Simulation summary

When Hf2CP [P-3m1] is calculated with PBEsol, the θD from elastic constants is 363.9 K.
We ran PBEsol on Ag [Fm-3m] and found that its θD from elastic constants is 236.5 K. In experiments on it, the Debye temperature is 216 K (from elastic constants, from measured elastic constants).